According to ωB97M-V//ωB97X-D3(BJ), RuHCl3 + H2 → RuH2Cl2 + HCl (gas-phase protonolysis) (remark: this method missed its lab check on transition metals' reaction enthalpies; a ground state's spin is unsure) has a ΔHr(T = 298 K) of -12.5 kJ/mol, a Gibbs free energy of the products relative to the reactants at 100 °C and 1 bar of -26.6 kJ/mol, a Gibbs free energy of the products relative to the reactants at 200 °C and 1 bar of -30.4 kJ/mol, a Gibbs free energy of the products relative to the reactants at 300 °C and 1 bar of -34.1 kJ/mol and a Gibbs free energy of the products relative to the reactants at 400 °C and 1 bar of -37.7 kJ/mol. At the r2SCAN meta-GGA level, polar orthorhombic (Pca21) HfO2 with Al on 6.25% of the cation sites and Ta on 6.25% of the cation sites ((001) film at -2% biaxial strain, one quasi-random Hf28Al2Ta2O64 cell, uniform polarization reversal with oxygen crossing the cation planes, through Pbcm) (remark: not checked against measurements) shows an energy barrier for polarization reversal of 153.6 meV per formula unit, a total energy change on polarization reversal with the dopant configuration frozen of 1.0 meV per formula unit and a half the switched polarization along c of 72.5 μC cm⁻². At the ωB97X-D3(BJ) level, the transition state of the gas-phase ligand exchange Pt(CH2CHCH2)2 + SiH3N(CH3)2 → Pt(CH2CHCH2)(N(CH3)2) + SiH3CH2CHCH2 (step 2 of 2 on the singlet surface) shows a Si–C distance (bond formed in the reaction) of 1.89 Å and a MBO of the Si–C bond that forms in the reaction of 1.02. At the DFT (PBEsol) level, the band of the wag of CH2 bonded to C and three Ru (one mode per cell) at the reacting site after the step ZnEt2 → ZnEt* + Et* on pristine Ru(0001) slab (cell covering 1.0 square nanometres) (remark: not checked against measurements; the product may have lower forms) shows an IIR per cell (E ⊥ surface) of 0.1 km/mol. According to transition-state theory with Eckart tunneling on r²SCAN-D4//ωB97X-D3(BJ), gas-phase abstraction from Ta(CH3O)5 by atomic fluorine to form Ta(CH3O)4(HCHO) and HF (remark: not checked against measurements; in ωB97M-V at 300 °C it's limited by collisions, so only an upper bound; overstated, as the saddle lies below the reactants) has a log10 rate constant (cm3 molecule-1 s-1, 100 °C, high-P limit) of -9.3, a log10 rate constant (cm3 molecule-1 s-1, 200 °C, high-P limit) of -9.2, a log10 rate constant (cm3 molecule-1 s-1, 300 °C, high-P limit) of -9.2 and a log10 rate constant (cm3 molecule-1 s-1, 400 °C, high-P limit) of -9.2. According to transition-state theory on HSE06-D3(BJ) on r²SCAN+rVV10 geometries, one Br atom on free-standing graphene with a single C vacancy whose 3 rim atoms are replaced by N (remark: not checked against measurements; bonds of the sheet break open; the atom probably desorbs more easily than it passes; rough, by a factor of ten or more; no tunnelling) has a log10 of the rate constant in s⁻¹ for crossing the barrier through the sheet from the landing site at 25 °C of -99.7 and a log10 of the rate constant in s⁻¹ for crossing the barrier through the sheet from the landing site at 400 °C of -37.8. According to PBE0-D3(BJ)/SMD//B3LYP-D4 with no outer waters and a literature proton hydration energy, the aqueous equilibrium [La(C6H5O7)(H2O)6] ⇌ [La(C6H5O7)(OH)(H2O)5]⁻ + H⁺ (ligand, in any protonation state: citrate) (remark: the same calculation in ωB97M-V/SMD missed its lab check; the method's mean absolute error on like measurements is 4.1 log units) has a pK_a at 25 °C of 13.9. According to HSE06 ΔSCF on r²SCAN geometries, a Cu interstitial next to a Sn substitutional on Hf in baddeleyite-type hafnium(IV) oxide (charge +1, atom: Sn with 7 O at 2.05 to 2.54 Å and 1 Cu at 2.54 Å, part of the defect) (remark: such values missed their lab check, which had only other elements) has a Sn 3d core-level shift with respect to Sn_Hf in the 0 charge state of 0.28 eV. At the r²SCAN+rVV10 level, SiMe3Cl adsorbed on Cu(100), with half a layer of Cl in fourfold hollows (c(2×2)) (coverage 0.99 per nm², intact) shows a q_ads (Bader, net) of 0.00 e and an adsorption-induced work function change of -0.11 eV. According to r²SCAN + T-matrix, an Al interstitial in 4H-carborundum (4H structure, net charge +1) (remark: not checked against measurements; the defect's scattering is probably a little low; a charged defect's resonance can depend on the cell's size) has a lowest resonant phonon-scattering frequency, sharp or broad, from the scattering phase shifts of 6.1 THz. At the r²SCAN+rVV10 level, the etch step *OH + *OH → *O + H2O(g) (H2O forming from OH and a neighbouring OH; once the site has reacted with 2 HF) on bare bixbyite In2O3(111) (1.78 nm² cell) shows a O-H distance at the transition state (a bond that the reaction forms) of 1.11 Å, an oxygen–hydrogen separation in the transition state for the bond that breaks of 1.42 Å, a O-In distance at the transition state (a bond that the reaction breaks, shortest of 3) of 2.39 Å, a O-In distance at the transition state (a bond that the reaction breaks, longest of 3) of 3.84 Å and a TS imaginary frequency (lower bound) of 385 1/cm. At the r2SCAN meta-GGA level, O-site Cl in amorphous Ga-Zn mixed oxide ([Ga]:[Zn] = 2:1) (O site, defect-free cell: d(O–Ga) = 1.94, 2.13 Å, d(O–Zn) = 1.97, 1.98 Å) (remark: a learned potential made the glass; not checked against measurements; one site in one model) shows a Fermi level, counted upwards from the conduction band minimum, at which the ion takes two electrons and parts into a neutral O vacancy and a distant ion (charge +1) of 0.17 eV.